crystal, space group, theory, formation enthalpy [eV/atom]
Sn₂AgRb₃Cl₉, P3̄m1, r2SCAN+rVV10, -1.58
In₇AgMg₄, C2/m, r²SCAN, -0.07
Ru₃La₂Si₅, Ibam, r²SCAN, -0.81
CuBiSrS₃, P2₁/m, r²SCAN, -1.05